Relaxed structures from a DFT study of interstitial La at the perfect screw dislocation in Si (Fd-3m)

They can include metastable forms and reference structures, such as a clean host or a free molecule. Learned potentials proposed many of the starting structures, and made any amorphous part.

The defect in the dipole's cell (LaSi576, net moment 1 μB), relaxed in r2SCAN:
577
Lattice="20.3435 -18.8596 1.9249 19.8426 18.8596 -1.9245 0 0 15.3992" pbc="T T T"
Si 28.886 9.824 -0.943
Si 13.286 8.958 -0.709
Si 26.653 9.077 -0.724
Si 13.28 6.603 -0.636
Si 15.504 9.766 -0.564
Si 24.411 13.016 -0.573
Si 17.763 5.869 -0.465
Si 24.433 5.926 -0.518
Si 19.973 9.036 -0.495
Si 22.193 9.846 -0.531
Si 15.505 12.124 -0.54
Si 22.19 12.204 -0.486
Si 17.722 12.93 -0.454
Si 19.979 6.68 -0.448
Si 17.789 3.516 -0.321
Si 17.703 15.285 -0.326
Si 19.913 16.103 -0.298
Si 19.843 18.454 -0.054
Si 13.57 -0.458 0.046
Si 26.696 -0.361 0.044
Si 15.735 0.355 -0.034
Si 39.049 0.384 -0.006
Si 32.458 0.319 0.052
Si 5.596 0.442 0.078
Si 24.653 -3.5 0.388
Si 13.506 -2.815 0.358
Si 30.452 -0.844 0.413
Si 5.486 2.785 0.354
Si 34.509 3.473 0.388
Si 26.875 -2.691 0.53
Si 11.32 -3.702 0.645
Si 28.723 0.642 0.643
Si 32.269 2.68 0.564
Si 7.718 3.505 0.603
Si 11.307 -6.02 0.722
Si 7.712 5.879 0.696
Si 29.162 -6.674 0.826
Si 29.997 6.71 0.894
Si 30.01 9.061 0.948
Si 9.927 6.645 1.041
Si 9.929 9.007 0.956
Si 9.053 -6.679 1.05
Si 31.399 -5.964 1.154
Si 31.362 -3.6 1.196
Si 27.736 6.053 1.216
Si 12.17 9.736 1.182
Si 25.538 9.862 1.245
Si 12.205 2.671 1.345
Si 14.414 5.828 1.332
Si 25.542 12.224 1.302
Si 6.765 -2.663 1.377
Si 27.626 3.745 1.409
Si 16.633 6.636 1.433
Si 23.316 6.711 1.415
Si 16.63 8.991 1.376
Si 23.314 9.069 1.379
Si 18.849 9.8 1.427
Si 14.388 12.899 1.376
Si 4.545 -3.482 1.497
Si 33.582 -2.809 1.503
Si 14.427 3.474 1.485
Si 21.098 5.903 1.486
Si 18.844 12.155 1.464
Si 21.059 12.966 1.461
Si 10.287 -0.552 1.603
Si 18.908 2.731 1.639
Si 25.487 2.793 1.59
Si 21.115 3.547 1.624
Si 21.034 15.32 1.597
Si 33.61 -0.463 1.899
Si 16.781 -0.437 1.949
Si 23.321 -0.387 1.928
Si 12.407 0.349 1.881
Si 2.192 0.416 1.9
Si 18.986 0.381 1.898
Si 25.481 0.431 1.864
Si 6.679 -0.339 2.023
Si 35.792 0.361 1.952
Si 19.159 -16.125 2.179
Si 21.369 -15.307 2.199
Si 21.28 -3.544 2.205
Si 16.835 -2.788 2.181
Si 23.489 -2.728 2.249
Si 21.349 -12.952 2.33
Si 19.092 -6.704 2.335
Si 21.31 -5.898 2.343
Si 14.622 -3.59 2.288
Si 35.658 2.708 2.262
Si 4.362 3.573 2.28
Si 16.882 -12.222 2.377
Si 23.568 -12.148 2.403
Si 16.876 -9.863 2.425
Si 23.572 -9.789 2.434
Si 19.099 -9.06 2.378
Si 14.635 -5.944 2.42
Si 14.656 -13.023 2.477
Si 25.806 -6.622 2.503
Si 28.057 -3.474 2.548
Si 10.155 -2.773 2.513
Si 12.412 -9.085 2.631
Si 25.793 -8.98 2.568
Si 12.418 -6.738 2.634
Si 8.814 2.863 2.65
Si 31.125 3.523 2.605
Si 28.045 -5.849 2.685
Si 31.145 5.881 2.731
Si 8.711 0.558 2.929
Si 28.882 9.854 2.924
Si 7.934 -5.86 3.042
Si 28.707 0.681 3.049
Si 11.061 5.838 3.034
Si 32.523 -6.779 3.09
Si 30.271 -2.71 3.083
Si 13.294 8.955 3.141
Si 7.946 -3.493 3.156
Si 28.876 2.976 3.21
Si 11.062 3.474 3.178
Si 13.292 6.604 3.218
Si 26.63 6.773 3.186
Si 26.645 9.117 3.163
Si 24.421 5.947 3.347
Si 15.511 9.761 3.284
Si 22.189 9.841 3.318
Si 15.513 12.116 3.305
Si 24.407 13.003 3.269
Si 34.717 -3.603 3.42
Si 17.756 5.864 3.385
Si 19.974 6.675 3.401
Si 19.969 9.031 3.355
Si 22.186 12.197 3.363
Si 17.727 12.927 3.397
Si 36.931 -2.794 3.541
Si 3.398 -2.717 3.479
Si 15.563 2.692 3.473
Si 17.777 3.508 3.528
Si 24.401 3.593 3.502
Si 17.708 15.282 3.523
Si 22.206 2.77 3.585
Si 19.916 16.102 3.555
Si 3.244 -0.378 3.813
Si 36.928 -0.443 3.817
Si 26.696 -0.33 3.779
Si 15.61 0.351 3.828
Si 22.263 0.419 3.832
Si 39.117 0.382 3.848
Si 19.866 18.451 3.832
Si 13.384 -0.462 3.93
Si 20.083 -0.407 3.856
Si 5.409 0.435 3.892
Si 32.506 0.375 3.864
Si 22.495 -16.094 4.097
Si 18.032 -15.34 4.135
Si 17.951 -3.574 4.123
Si 20.16 -2.758 4.099
Si 30.381 -0.53 4.139
Si 24.642 -3.489 4.232
Si 13.495 -2.805 4.208
Si 5.474 2.792 4.204
Si 18.013 -12.985 4.279
Si 24.689 -12.933 4.33
Si 20.232 -12.179 4.265
Si 20.225 -9.823 4.305
Si 22.448 -9.019 4.344
Si 15.758 -6.727 4.333
Si 22.443 -6.66 4.292
Si 17.976 -5.928 4.254
Si 26.864 -2.667 4.339
Si 34.525 3.494 4.25
Si 13.537 -12.231 4.447
Si 15.76 -9.082 4.366
Si 24.667 -5.852 4.383
Si 32.303 2.694 4.405
Si 26.912 -12.153 4.498
Si 13.54 -9.88 4.508
Si 26.915 -9.798 4.508
Si 11.261 -3.522 4.46
Si 7.659 3.68 4.488
Si 11.267 -5.895 4.56
Si 7.67 5.998 4.56
Si 29.145 -9.049 4.75
Si 29.156 -6.69 4.668
Si 30.009 6.679 4.72
Si 9.933 9.011 4.803
Si 30.017 9.037 4.783
Si 9.048 -6.649 4.915
Si 9.923 6.656 4.884
Si 31.405 -6.013 4.975
Si 31.4 -3.682 4.988
Si 12.173 9.734 5.028
Si 27.771 5.973 5.069
Si 25.52 9.893 5.111
Si 6.772 -2.694 5.2
Si 12.214 2.643 5.225
Si 27.754 3.628 5.192
Si 14.411 5.821 5.191
Si 16.629 8.991 5.23
Si 23.305 9.077 5.235
Si 25.526 12.243 5.166
Si 14.394 12.885 5.218
Si 4.551 -3.5 5.338
Si 33.592 -2.82 5.343
Si 14.434 3.46 5.347
Si 21.089 5.909 5.341
Si 16.632 6.632 5.288
Si 23.303 6.722 5.274
Si 18.85 9.8 5.281
Si 18.846 12.157 5.317
Si 21.064 12.969 5.313
Si 25.552 2.807 5.411
Si 21.041 15.325 5.448
Si 8.69 0.529 5.451
Si 18.895 2.734 5.494
Si 21.098 3.555 5.486
Si 33.664 -0.46 5.688
Si 6.568 -0.371 5.731
Si 18.965 0.382 5.736
Si 25.602 0.455 5.685
Si 16.778 -0.44 5.759
Si 23.405 -0.372 5.769
Si 2.218 0.414 5.806
Si 35.832 0.356 5.769
Si 12.304 0.32 5.877
Si 19.167 -16.127 6.022
Si 21.378 -15.314 6.043
Si 16.829 -2.789 6.025
Si 14.618 -3.595 6.135
Si 21.286 -3.535 6.056
Si 23.499 -2.718 6.1
Si 35.68 2.698 6.102
Si 4.361 3.571 6.135
Si 21.356 -12.959 6.178
Si 16.887 -12.21 6.228
Si 19.103 -9.053 6.231
Si 19.096 -6.697 6.188
Si 21.315 -5.891 6.194
Si 14.665 -13.01 6.331
Si 23.575 -12.158 6.253
Si 16.881 -9.854 6.277
Si 23.568 -9.802 6.283
Si 25.789 -6.66 6.344
Si 14.635 -5.948 6.262
Si 25.795 -9.022 6.411
Si 12.411 -6.726 6.437
Si 28.01 -3.514 6.371
Si 8.821 2.752 6.357
Si 31.124 3.49 6.445
Si 12.408 -9.081 6.452
Si 28.015 -5.881 6.522
Si 10.165 -2.881 6.507
Si 30.362 -0.577 6.638
Si 31.136 5.859 6.574
Si 10.268 -0.576 6.782
Si 28.888 9.829 6.763
Si 32.528 -6.786 6.93
Si 7.915 -5.851 6.906
Si 30.261 -2.9 6.851
Si 11.042 5.84 6.878
Si 7.916 -3.488 7.038
Si 11.029 3.473 7.001
Si 26.636 6.765 7.002
Si 13.284 8.962 6.996
Si 26.648 9.106 6.995
Si 28.894 2.826 7.066
Si 13.279 6.605 7.067
Si 15.505 9.764 7.138
Si 24.409 13.018 7.136
Si 34.73 -3.623 7.248
Si 17.762 5.871 7.241
Si 24.428 5.944 7.189
Si 19.971 9.038 7.211
Si 22.19 9.849 7.176
Si 15.504 12.12 7.162
Si 22.188 12.206 7.22
Si 17.721 12.928 7.249
Si 3.414 -2.72 7.325
Si 15.579 2.696 7.335
Si 24.438 3.591 7.329
Si 19.978 6.683 7.259
Si 36.933 -2.799 7.388
Si 22.231 2.771 7.422
Si 17.786 3.518 7.389
Si 17.7 15.284 7.376
Si 19.91 16.101 7.405
Si 32.392 0.311 7.558
Si 3.373 -0.377 7.687
Si 20.073 -0.405 7.696
Si 26.612 -0.38 7.678
Si 36.905 -0.449 7.661
Si 15.738 0.357 7.674
Si 22.273 0.417 7.657
Si 39.084 0.38 7.697
Si 19.836 18.451 7.664
Si 13.572 -0.456 7.75
Si 5.597 0.441 7.783
Si 28.71 0.588 7.814
Si 20.159 -2.756 7.948
Si 22.494 -16.093 7.955
Si 18.046 -15.341 7.981
Si 17.948 -3.568 7.972
Si 18.016 -12.987 8.124
Si 20.233 -12.182 8.111
Si 22.439 -6.669 8.141
Si 17.971 -5.923 8.104
Si 24.634 -3.512 8.077
Si 13.507 -2.813 8.06
Si 5.485 2.784 8.056
Si 34.528 3.466 8.08
Si 24.69 -12.935 8.19
Si 20.225 -9.827 8.153
Si 15.755 -9.082 8.217
Si 22.446 -9.025 8.192
Si 15.75 -6.725 8.184
Si 24.661 -5.871 8.228
Si 26.851 -2.706 8.192
Si 32.312 2.635 8.212
Si 13.526 -12.226 8.294
Si 11.321 -3.699 8.347
Si 7.717 3.505 8.304
Si 26.905 -12.139 8.397
Si 13.526 -9.862 8.354
Si 26.908 -9.792 8.385
Si 11.309 -6.017 8.424
Si 7.711 5.879 8.398
Si 29.147 -6.698 8.509
Si 29.144 -9.056 8.599
Si 30.018 6.675 8.567
Si 30.023 9.035 8.635
Si 9.926 6.647 8.742
Si 9.926 9.01 8.658
Si 9.055 -6.674 8.754
Si 31.394 -6.013 8.805
Si 31.407 -3.682 8.803
Si 27.766 6.015 8.897
Si 12.161 9.755 8.882
Si 12.202 2.674 9.047
Si 27.752 3.692 8.979
Si 14.41 5.834 9.037
Si 25.539 9.867 8.963
Si 25.542 12.228 9.014
Si 6.763 -2.66 9.081
Si 16.63 6.64 9.137
Si 23.318 6.716 9.125
Si 16.626 8.996 9.082
Si 23.315 9.072 9.085
Si 18.845 9.803 9.132
Si 14.381 12.899 9.076
Si 4.544 -3.481 9.204
Si 33.598 -2.868 9.165
Si 14.423 3.478 9.19
Si 21.102 5.904 9.193
Si 18.839 12.158 9.169
Si 21.055 12.968 9.165
Si 10.286 -0.55 9.303
Si 18.916 2.732 9.346
Si 25.567 2.805 9.251
Si 21.126 3.549 9.334
Si 21.028 15.322 9.301
Si 33.55 -0.527 9.419
Si 25.512 0.45 9.546
Si 23.347 -0.38 9.628
Si 35.744 0.335 9.584
Si 2.187 0.414 9.612
Si 12.406 0.351 9.583
Si 18.989 0.383 9.616
Si 16.784 -0.436 9.66
Si 6.678 -0.338 9.729
Si 19.171 -16.128 9.87
Si 21.376 -15.309 9.895
Si 21.287 -3.541 9.905
Si 16.837 -2.789 9.886
Si 23.5 -2.725 9.948
Si 35.677 2.686 9.937
Si 21.349 -12.955 10.029
Si 19.095 -6.703 10.035
Si 21.314 -5.896 10.044
Si 14.624 -3.591 9.99
Si 4.36 3.573 9.982
Si 16.883 -12.223 10.073
Si 23.566 -12.154 10.103
Si 16.878 -9.864 10.124
Si 23.565 -9.798 10.134
Si 19.101 -9.06 10.078
Si 14.636 -5.946 10.121
Si 14.66 -13.03 10.166
Si 25.787 -6.647 10.197
Si 28.011 -3.537 10.217
Si 10.155 -2.771 10.214
Si 12.416 -9.089 10.328
Si 25.784 -8.998 10.266
Si 12.42 -6.74 10.334
Si 28.807 0.538 10.252
Si 31.176 3.486 10.253
Si 28.022 -5.895 10.374
Si 8.812 2.865 10.351
Si 31.157 5.853 10.419
Si 8.711 0.56 10.631
Si 28.892 9.837 10.611
Si 7.934 -5.858 10.744
Si 30.28 -2.992 10.691
Si 11.058 5.844 10.736
Si 32.506 -6.751 10.794
Si 28.945 2.836 10.795
Si 13.283 8.976 10.846
Si 7.946 -3.491 10.858
Si 11.059 3.478 10.879
Si 13.286 6.619 10.919
Si 26.662 6.722 10.878
Si 26.662 9.081 10.861
Si 24.44 5.935 11.044
Si 15.504 9.773 10.989
Si 22.188 9.841 11.021
Si 15.501 12.129 11.014
Si 24.405 13.007 10.973
Si 34.71 -3.606 11.115
Si 30.51 -0.767 11.053
Si 17.755 5.864 11.086
Si 19.973 6.676 11.103
Si 19.968 9.033 11.056
Si 22.185 12.198 11.065
Si 17.718 12.935 11.099
Si 36.917 -2.793 11.24
Si 3.393 -2.716 11.183
Si 15.563 2.692 11.172
Si 17.778 3.509 11.229
Si 24.462 3.58 11.18
Si 17.692 15.291 11.227
Si 22.253 2.766 11.278
Si 19.903 16.106 11.258
Si 26.834 -0.344 11.387
Si 32.574 0.326 11.401
Si 3.241 -0.376 11.521
Si 36.839 -0.442 11.506
Si 15.606 0.351 11.53
Si 22.311 0.416 11.546
Si 39.056 0.376 11.549
Si 19.833 18.455 11.528
Si 13.381 -0.463 11.631
Si 20.117 -0.405 11.565
Si 5.406 0.437 11.597
Si 22.493 -16.096 11.799
Si 18.044 -15.352 11.826
Si 17.96 -3.573 11.824
Si 20.172 -2.757 11.802
Si 24.664 -3.485 11.925
Si 13.494 -2.806 11.908
Si 5.472 2.795 11.907
Si 34.573 3.472 11.928
Si 18.008 -12.994 11.976
Si 24.688 -12.933 12.031
Si 20.228 -12.183 11.964
Si 20.225 -9.825 12.005
Si 22.449 -9.018 12.045
Si 15.76 -6.729 12.033
Si 22.449 -6.658 11.992
Si 17.98 -5.928 11.955
Si 26.896 -2.669 12.029
Si 32.381 2.64 12.025
Si 13.542 -12.242 12.139
Si 15.761 -9.086 12.065
Si 24.676 -5.85 12.083
Si 26.911 -12.153 12.201
Si 13.542 -9.888 12.206
Si 26.913 -9.797 12.211
Si 11.261 -3.526 12.159
Si 7.657 3.683 12.191
Si 11.268 -5.9 12.258
Si 7.67 6.001 12.263
Si 29.148 -6.684 12.376
Si 30.027 6.668 12.403
Si 29.143 -9.045 12.453
Si 9.931 9.021 12.508
Si 30.018 9.029 12.476
Si 9.051 -6.661 12.608
Si 9.922 6.663 12.587
Si 31.391 -5.988 12.701
Si 31.39 -3.644 12.719
Si 27.819 5.889 12.749
Si 12.165 9.759 12.738
Si 25.528 9.878 12.799
Si 6.772 -2.693 12.9
Si 12.212 2.643 12.923
Si 27.817 3.508 12.878
Si 14.409 5.823 12.885
Si 16.627 8.993 12.929
Si 23.311 9.068 12.931
Si 25.531 12.231 12.859
Si 14.382 12.909 12.93
Si 4.549 -3.498 13.04
Si 33.585 -2.823 13.043
Si 14.432 3.462 13.042
Si 21.095 5.904 13.036
Si 16.63 6.635 12.986
Si 23.312 6.711 12.968
Si 18.847 9.803 12.978
Si 18.843 12.16 13.014
Si 21.062 12.972 13.011
Si 25.586 2.786 13.111
Si 21.039 15.328 13.145
Si 8.691 0.53 13.15
Si 18.907 2.731 13.185
Si 21.116 3.55 13.171
La 30.144 0.9 13.287
Si 33.522 -0.476 13.396
Si 6.571 -0.37 13.431
Si 18.973 0.38 13.43
Si 25.751 0.446 13.362
Si 16.783 -0.441 13.455
Si 23.505 -0.374 13.466
Si 2.195 0.416 13.503
Si 35.726 0.35 13.482
Si 12.3 0.32 13.575
Si 19.159 -16.132 13.724
Si 21.372 -15.318 13.745
Si 16.83 -2.79 13.723
Si 14.619 -3.597 13.834
Si 21.305 -3.531 13.756
Si 23.527 -2.718 13.801
Si 35.665 2.694 13.817
Si 4.357 3.573 13.836
Si 21.352 -12.961 13.878
Si 16.882 -12.22 13.926
Si 19.103 -9.054 13.931
Si 19.101 -6.697 13.889
Si 21.323 -5.888 13.895
Si 14.658 -13.026 14.026
Si 23.573 -12.156 13.954
Si 16.88 -9.86 13.976
Si 23.57 -9.799 13.984
Si 25.799 -6.649 14.05
Si 14.635 -5.95 13.96
Si 12.41 -9.088 14.149
Si 25.798 -9.014 14.113
Si 12.411 -6.731 14.135
Si 28.009 -3.488 14.085
Si 8.822 2.752 14.057
Si 28.026 -5.861 14.234
Si 10.165 -2.883 14.205
Si 31.043 3.61 14.253
Si 31.129 5.945 14.306
Si 10.266 -0.578 14.481
Si 7.917 -5.858 14.599
Si 30.235 -2.811 14.569
Si 11.043 5.84 14.577
Si 32.513 -6.752 14.66
Si 7.916 -3.494 14.733
Si 11.03 3.473 14.7
Si 26.648 6.724 14.673
Si 34.707 -3.594 14.977
Si 3.412 -2.716 15.023
Si 15.581 2.694 15.026
Si 28.828 2.935 14.978
Si 24.438 3.571 15.021
Si 36.918 -2.79 15.097
Si 22.23 2.764 15.113
Si 22.301 0.411 15.333
Si 3.371 -0.374 15.377
Si 20.091 -0.407 15.38
Si 36.855 -0.44 15.367
Si 20.164 -2.756 15.643
Si 22.488 -16.092 15.658
Si 18.037 -15.349 15.685
Si 17.951 -3.567 15.668
Si 18.008 -12.993 15.826
Si 20.229 -12.184 15.811
Si 22.446 -6.663 15.843
Si 17.973 -5.922 15.802
Si 24.69 -12.931 15.89
Si 20.226 -9.828 15.853
Si 15.758 -9.078 15.916
Si 22.448 -9.021 15.893
Si 15.752 -6.723 15.883
Si 24.67 -5.86 15.934
Si 13.537 -12.218 15.998
Si 26.906 -12.132 16.098
Si 13.529 -9.855 16.055
Si 26.913 -9.782 16.087
Si 29.147 -9.037 16.305
